Computed values

Task: estimate the HSE06 (relaxed in HSE06) result for oxygen vacancy (V_O) in amorphous indium zinc oxide with In:Zn = 1:1 (remark: a learned potential made the glass; not checked against measurements).
Answer: standard deviation over sites of the lowest single-hop barrier (charge +2, the vacancy moves) 0.39 eV

Task: estimate the B2GP-PLYP-D3(BJ)//ωB97X-D3(BJ) result for gaseous Si(SiCl3)Cl (name: chloro(trichlorosilyl)silicon) (remark: not checked against measurements).
Answer: vertical electron affinity 1.90 eV, adiabatic electron affinity 2.30 eV and anion vertical detachment energy 2.59 eV

Q: What does PBE0-D3(BJ)//ωB97X-D3(BJ) give for the gas-phase abstraction reaction of GeCl2 with SiH3 to give GeCl and SiH3Cl?
A: The reaction enthalpy at 298 K is -41.3 kJ/mol.

Q: What does RPBE on rescaled rev-vdW-DF2 geometries give for the CsCl-type RuSi(110) slab with one Cu-for-Si substitution 2.1 Å below its Ru/Si-terminated surface (remark: the same calculation in rev-vdW-DF2 missed its lab check on pure metals)?
A: The substitution energy (Cu taken from solid Cu, Si returned to solid Si) is 1.59 eV and the segregation energy (from the like site 4.2 Å deep, negative if this site is favored) is 0.20 eV.

Q: What does PBEsol at r2SCAN's lattice give for the Ba-Si pair (BaHf–SiHf) in m-HfO2 (charge -2, C1 symmetry, local vibrational mode: the 2nd highest of 2, mainly a stretch of O-Si) (remark: its lab check passed, but had no case like this)?
A: The harmonic wavenumber is 846 cm-1.

Task: estimate the transition-state theory on rev-vdW-DF2//r2SCAN+rVV10 result for bis(ethylcyclopentadienyl)ruthenium adsorbed on a full inhibitor layer of (diethylamino)trimethylsilane (bound by SiMe3(NEt2) + H* → SiC3H9* + C4H11N; 2.8 per nm²), less one molecule per cell, on amorphous SiO2 surface with an OH density of 4.1 nm⁻² (lateral cell area 1.45 nm², under 10 Pa of gas) (remark: not checked against measurements; one patch of a glass that a learned potential made; the slab has a lower form; with estimated vibrations).
Answer: log10 of the equilibrium fractional coverage by the intact molecule, ignoring reactions (250 °C) -8.0

Task: estimate the r2SCAN+rVV10 result for a C atom (bonded to 3 H and C; one of 4 alike) of gaseous tetraethoxohafnium (Hf(OEt)4) (single molecule in vacuum).
Answer: bond length C-H 1.09 Å and bond length C-C 1.52 Å

Task: estimate the ωB97M-V//ωB97X-D3(BJ) result for the gas-phase electron-impact dissociative ionization e + AlCl(NH2) → Al(NH2)⁺ + Cl + 2e (remark: not checked against measurements).
Answer: thermochemical threshold energy at 0 K 11.65 eV

Task: estimate the HSE06 on r2SCAN+rVV10 geometries result for HfO2 (polar orthorhombic Pca2₁) doped with Sc on 18.8% of the cation sublattice and charge-balanced by vacancies on 4.69% of O sites (zero stress, one Hf26Sc6O61 SQS supercell, coherent switching path through the t-phase) (remark: not checked against measurements; the polar phase is strongly distorted; a more distorted form of the stress-free polar phase is lower; the tetragonal structure is distorted; the reversed state isn't stable).
Answer: barrier to reach the tetragonal phase 13.3 meV per formula unit

Task: estimate the HSE06 result for P on Si's site in β-Si3N4 in P63/m (in its lowest form at each charge) (remark: not checked against measurements).
Answer: change in formation energy at a hydrostatic volume change of -1.5% (charge -1, Fermi level at the valence band top) 42 meV, change in formation energy at a hydrostatic volume change of +1.5% (charge -1, Fermi level at the valence band top) -54 meV, change in formation energy at -2% biaxial strain in the (001) plane (charge -1, Fermi level at the valence band top) 266 meV, change in formation energy at +2% biaxial strain in the (001) plane (charge -1, Fermi level at the valence band top) -376 meV, change in formation energy at -1% strain under uniaxial stress along [100] in the most favourable orientation (charge -1, Fermi level at the valence band top) -6 meV and change in formation energy at +1% strain under uniaxial stress along [100] in the most favourable orientation (charge -1, Fermi level at the valence band top) -69 meV

Q: What does r2SCAN+rVV10 give for a gain peak (mostly the symmetric C-H stretch of CH3 bonded to Si) in the infrared difference spectrum (after less before, reacting groups only, field normal to the surface, 20 cm-1 line width) of the step SiH3CH3(g) → SiH2CH3* + H* (at an adatom and the nearest rest atom (bare Si and bare Si)) on clean Si(111)-2×2 with adatoms (slab model with a cell area of 1.5 nm²) (remark: not checked against measurements; this method's intensities are noisy on Si and Ge, and weak ones by twofold or more; the product may have lower forms)?
A: The infrared intensity gained (per cell, as that of one line of the same height) is 1.5 km/mol.

Q: What does transition-state theory on rev-vdW-DF2//r2SCAN+rVV10 (no better than guessing on published processes) give for the initial uptake of MoCl5 after the inhibitor pentanenitrile (100 Pa; a full layer wherever it stays) on Mo(110) (clean) vs. a-SiO2 (4.1 OH nm⁻²) (p_precursor = 10 Pa) (remark: this method missed its lab check on sticking probabilities; first steps on ideal surfaces, not a film's selectivity; one patch of a glass that a learned potential made; the limits are for a further step that takes 1 s or no time; the slab has a lower form; this approach missed its lab check on selectivity; uptake on Mo(110) may be too high; uptake on SiO2 may be too low)?
A: The lower limit of log10 of the uptake rate on Mo(110) over that on SiO2 (400 °C) is -1.0, the lower limit of log10 of the uptake rate on Mo(110) over that on SiO2 (550 °C) is -3.3, the upper limit of log10 of the uptake rate on Mo(110) over that on SiO2 (400 °C) is 2.5 and the upper limit of log10 of the uptake rate on Mo(110) over that on SiO2 (550 °C) is 2.8.

Q: What does r2SCAN give for Cl at the coincidence interface of Cu(111) with β-Si3N4(0001) (most stable site, one solute atom per 0.50 nm², matched at 9:1 surface cells, rotated by 0°, Si3N4 strained by -0.3% and -0.3%) (remark: an idealized interface, with no sites tried inside the Si3N4)?
A: The shortest Cl-Si distance from the solute is 2.14 Å, the shortest Cl-Cu distance from the solute is 2.28 Å, the shortest Cl-N distance from the solute is 2.82 Å, the Bader charge of the Cl solute is -0.75 e and the Voronoi volume of the Cl solute is 15.8 Å³.

Q: What does r2SCAN on r2SCAN+rVV10 geometries give for the adsorbed product of the step RuCp2 → Ru(C5H5)* + C5H5* on bare Ir(111) (coverage 0.98 per nm²) (remark: the product may have lower forms)?
A: The work function with the adsorbate is 3.94 eV.

Task: estimate the PBEsol ΔSCF on r2SCAN+rVV10 geometries result for a surface Ru atom (bonded to 6 Al and 4 Ru, and to C of the adsorbate; 0.1 Å above the adsorbate-free surface's top heavy atom; Ru-Al 2.53 to 2.67 Å, Ru-Ru 2.93 to 3.08 Å, Ru-adsorbate C 1.87 Å) beside reacted W(CO)6 (split into C4O4W (on Al and Ru) and 2 × CO (on Ru)) on pristine RuAl (110) facet (adsorption density 1.00 nm⁻²) (remark: its lab check passed, but had no case like this; other products may be lower).
Answer: core-level Ru 3d5/2 binding-energy shift (relative to the substrate's own line) 0.52 eV

Task: estimate the r2SCAN+rVV10 result for the (010) surface of non-polar orthorhombic (Pbcn) Hf0.5Zr0.5O2 (with water at a chemical potential of -1.5 eV from a free molecule's energy at 0 K, lowest termination found) (remark: not checked against measurements).
Answer: surface energy 1.63 J/m² and water coverage 0 H2O per nm²